[TASK] orthorhombic ScNiP in No. 62: DOS within ~0.4 eV of EF = 0.185 states/eV per atom
[GGA-PBEsol] trigonal Rb2NaIrBr6 in No. 164, (10-10) surface plane, slab thickness = 19.1 Å: electron affinity χ = 3.1 eV
[MS1] hexagonal CaPd4Ga6 in No. 187, substitutional Al impurity at the Ga site (11-fold site), 16.7% Al substitution: DOS within ~0.4 eV of EF = 0.350 states/eV per atom
[GGA-PBEsol] trigonal MoZnInF6 in No. 149, neutral missing F atom, cell size N_atoms = 27: mean outward relaxation of the nearest neighbours around the defect = -0.098 Å, max. displacement of host atoms = 0.944 Å
[optB86b-vdW] Hg5S2Te3 in F222, Bi substituting for Te (site 1 of 2), 1 in 9: calculated highest occupied to lowest unoccupied eigenvalue gap = 0.000 eV
[LDA] rhombohedral Sc2CS in No. 166, neutral missing Sc atom, 28-atom supercell, referenced to the pure elements (remark: doubtful: it includes the strain energy of another functional's geometry): formation energy E_f = 7.8 eV
[MS0] monoclinic Ti8C3N4 in No. 12, substitutional B impurity at the C site (site 2 of 2), on 1 of 6 sublattice sites (remark: doubtful: it includes the strain energy of another functional's geometry): substitution energy E_sub = 0.9 eV
[r2SCAN+D3(BJ)-ATM] trigonal Zr4SnSe5Te5 in No. 156: DOS within ~0.4 eV of EF = 0.201 states/eV per atom
[HISS+SOC] tetragonal Sr4BiTe2Br in No. 139, (100) surface plane, slab thickness = 9.9 Å: ionization potential = 3.5 eV
[LDA] tetragonal ordered NbMo0.5W0.5O5 in No. 115: DOS within ~0.4 eV of EF = 0.298 states/eV per atom
[HSEsol] Mg2TaN3 in C2/c, (110) surface, 5.0 Å film: electron affinity χ = 2.2 eV
[r²SCAN] tetragonal WPt6Zn in No. 123, neutral He interstitial, cell size N_atoms = 32: max. displacement of host atoms = 0.269 Å
[HSE06] BaPd2Al5 in Immm, (010) surface, 11.0 Å film (remark: doubtful: it includes the strain energy of another functional's geometry): specific surface energy = 1.2 J/m2
[r²SCAN] trigonal Cd5HgSe4Te2 in No. 156, neutral O interstitial, 36-atom supercell, referenced to the pure elements: formation energy E_f = -0.2 eV
[GGA-PBEsol] hexagonal Ti7V3Si6 in No. 189: DOS within ~0.4 eV of EF = 0.862 states/eV per atom, DOS spin polarization near EF = 4.43 %, largest on-site spin moment = 0.377 Bohr magnetons
[GGA-PBEsol] monoclinic AuAsTe in No. 8, (010) surface plane, slab thickness = 6.0 Å (remark: doubtful: the gap is so narrow that the bands may be crossed or inverted): calculated band-gap energy = 0.0 eV
[SevenNet-l3i5 (machine-learned potential)] tetragonal Zr2Nb2Pd in No. 139, neutral missing Pd atom, 25-atom supercell, referenced to the pure elements: formation energy E_f = 2.6 eV
[r2SCAN+D3(BJ)] monoclinic ordered HfS1.25Se0.25Te0.5 in No. 6, 2D sheet, 2-layer-thick film (remark: doubtful): ionization potential = 5.1 eV
[GGA-PBEsol] tetragonal La2O in No. 123, (110) surface plane, slab thickness = 12.8 Å: DOS within ~0.2 eV of EF = 0.926 states/eV per atom
[MS-B86bl] D0a NbPt3, (100) surface plane, slab thickness = 9.1 Å (remark: doubtful: it includes the strain energy of another functional's geometry): specific surface energy = 2.0 J/m2
[r²SCAN] tetragonal Sc2Cu2Bi in No. 127, neutral N interstitial, 30-atom supercell, referenced to the pure elements: formation energy E_f = -1.9 eV
[HSE06] monoclinic Co6NiSi7 in No. 12, neutral missing Co atom (site 2 of 3), 28-atom supercell, referenced to the pure elements (remark: doubtful: it includes the strain energy of another functional's geometry): formation energy E_f = 1.0 eV
[r2SCAN+SOC] tetragonal Co2HfSi2 in No. 139, substitutional Ir impurity at the Hf site, on 1 of 5 sublattice sites: substitution energy E_sub = 3.5 eV
[HSE06] hexagonal Ti4ZnGeC2 in No. 187, (11-20) surface plane, slab thickness = 7.6 Å (remark: doubtful: it includes the strain energy of another functional's geometry): specific surface energy = 2.4 J/m2